When the (11-20) surface of ordered In0.6Ga0.4As in Cm (4.2 Å film) is calculated with r²SCAN, the electron affinity is 3.56 eV.

When a neutral Sb_Te center (next to 2 Bi and 1 Sb) in a sheet of Bi2InSbTe6 (20-atom cell, from the pure elements) is calculated with GGA-PBE (remark: doubtful), the formation energy is 0.94 eV.

We ran WC on the (1 0 0) surface of tetragonal BaNi2As2 in I4/mmm (8.2 Å film) (remark: doubtful: it includes the strain energy of another functional's geometry) and found that its surface energy is 0.78 J/m².

We ran MACE-MPA-0 (machine-learned potential) on the (0 1 0) surface of ZrTa4C5 (zirconium tantalum carbide) in Immm (4.5 Å film) and found that its surface energy is 1.99 J/m².

We ran r²SCAN on a neutral In_Y center (site 1 of 2) in ordered YIn0.5Ga0.5AlN3 in P1 (36-atom cell, from the pure elements) (remark: doubtful: it includes the strain energy of another functional's geometry) and found that its formation energy is 3.23 eV.

We ran GGA-PBEsol on the (11-20) surface of B2NP in R3m (10.1 Å film) (remark: doubtful: it includes the strain energy of another functional's geometry) and found that its surface energy is 0.60 J/m².

We ran GGA-PBE on the (100) surface of SnSiO4 in P-421m (11.3 Å film) and found that its ionization energy is 7.41 eV.

When the (0001) surface of hexagonal sodium antimonide in P63/mmc (19.1 Å film) is calculated with PET-OMat-S (machine-learned potential), the surface energy is 0.25 J/m².

When a neutral La vacancy in La4InSnGe4 in P4/m (30-atom cell, from the pure elements) is calculated with SevenNet-l3i5 (machine-learned potential), the formation energy is 2.84 eV.

We ran GGA-PBEsol on the (1 1 0) surface of TiMoN (titanium molybdenum nitride) in I41md (4.4 Å film) and found that its surface energy is 2.98 J/m².

When Si7C in P-43m is calculated with r²SCAN (remark: doubtful: it includes the strain energy of another functional's geometry), the formation energy is 0.18 eV per atom.

We ran GGA-PBE on a neutral Te_Se center in ordered Sn0.5Ge0.5Se0.5Te0.5 in R3m (28-atom cell) and found that its mean outward shift of the defect site's first shell of neighbours is 0.079 Å and its largest shift of a host atom is 0.129 Å.

When C substituting for N (site 4 of 4) in TaMoN2 in P3m1 (6.25% C) is calculated with r²SCAN (remark: doubtful: the cells may differ in a second way, such as a distortion that only some of them made, so their differences needn't come from the stated change), the mean distance from the doped site to its 6 nearest neighbours is 2.215 Å.

We ran r²SCAN on a neutral V_B center (9-fold site) in TiFeB2 (titanium iron boride) in Pmn21 (32-atom cell, from the pure elements) (remark: not the ground state; doubtful: it includes the strain energy of another functional's geometry) and found that its formation energy is 2.50 eV.

We ran GGA-PBE on the (0 1 0) surface of GeSiN2O in Cc (11.3 Å film) and found that its ionization energy is 6.59 eV.

We ran r²SCAN on the (0 1 0) surface of SnGe2STe2 in Cm (8.4 Å film) and found that its surface energy is 0.27 J/m².